DFT results

- c-boron nitride, Vac_N–Vac_B pair, charge -1, spin 1/2, about Cs symmetry, nucleus: B with 4 N at 1.51 to 1.59 Å, 1.51 Å from the atom with the most spin: PBEsol on HSE06 geometries ¹¹B isotropic HFCC -11.0 MHz, axial part b of the boron-11 hyperfine tensor (where A∥ = a + 2b) 1.86 MHz, nuclear quadrupole coupling constant of ¹¹B 0.51 MHz, net spin within the atom's Voronoi cell -0.002 electrons
- formation of [Si(OH)2(BH3)(SiH3)]⁻ and H2O from [SiH(OH)(BH3)(SiH3)]⁻ and H2O2 in aqueous solution, undissociated molecules at 1 mol/L in pure water, no explicit solvent: r2SCAN-D4/SMD//B3LYP-D4 (remark: checked against only a few measurements) reaction Gibbs energy Δ_rG at 25 °C -427.9 kJ mol⁻¹
- clean CoSi2(111) surface with Si–Co–Si trilayer termination, C atom (bonded to 3 H and N; one of 8 alike) of intact adsorbed Hf(NMe2)4, coverage 0.91 per nm²: r2SCAN+rVV10 length of the C–H bond 1.09 Å, length of the C–N bond 1.48 Å, height z (z = 0 at the top heavy atom of the adsorbate-free surface) 2.5 Å
- gas-phase dissociative electron attachment e⁻ + Ti(OEt) → Ti⁻ + OEt: PBE0-D3(BJ)//ωB97X-D3(BJ) (remark: not checked against measurements; a ground state's spin is unsure; a structure keeps a stray imaginary mode) thermochemical threshold at 0 K 3.71 eV